DFT results

At the r²SCAN level, a Nb2Ni5Cu(0 0 1) slab (space group Pm, no. 6) (no spin) shows a surface energy of 2.26 J/m2. At the r²SCAN level, a neutral oxygen vacancy defect in thortveitite-type Mg2As2O7 shows a change of the net moment by a vacancy of 0.00 μB. According to r²SCAN, GaReO5 (space group I-4, no. 82) has a calculated least direct gap of 2.39 eV. At the r²SCAN+rVV10 level, MnSnSb2 (space group I-42d, no. 122) shows a formation energy of -0.01 eV/atom. According to r²SCAN+rVV10, Na7TlCl8 (space group P4/mmm, no. 123) has a net magnetic moment of 0.00 μB/atom. At the r²SCAN level, a PaPt5Si(1 1 2) slab (space group P4/mmm, no. 123) shows a work function of 4.65 eV. At the r²SCAN+rVV10 level, Cs2Al4Sb3Te2I (space group P-4m2, no. 115) shows a bulk modulus of 33 GPa. At the the study of adsorption in HSE06+D4 (starting from r²SCAN's structures) level, the (001) surface of Zr3Os2Hg2 (space group P4/mmm) shows an adsorption energy of H by HSE06+D4 of 0.53 eV. In the lab, Ti2S3 (phase not stated) shows a density of 3.56 g/cm³ (298 K). According to r²SCAN+rVV10, Ti2S3 (space group P6_3/mmc, no. 194) has a density of 3.57 g/cm³, an energy above competing phases of 100 meV/atom, a cohesive energy of 5.38 eV/atom and a states at Fermi level of 0.39 per eV per atom. According to r²SCAN, a Mn2C(11-21) slab (space group P-31m, no. 162) has a work function of 4.35 eV. According to r²SCAN, a neutral oxygen vacancy defect in double perovskite Ba2MgMoO6 (remark: unsure) has a change of the net moment by a vacancy of 0.00 μB. At the r²SCAN level, Mn6Si5 (space group Ibam, no. 72) shows a volume of 12.3 Å³/atom. According to r²SCANh, Sr16Ag2Zr3Ti11O48 (space group P1, no. 1) has a net magnetic moment of 0.00 μB/atom. At the r²SCAN+rVV10 level, Mg2In3 (space group Cmmm, no. 65) shows a formation energy of -0.12 eV/atom. At the r²SCAN+rVV10 level, KLa2AgTe4 (space group P2/m, no. 10) shows a volume of 35.9 Å³/atom. At the r²SCAN level, B2O3 (space group Cmcm, no. 63) shows a net magnetic moment of 0.00 μB/atom.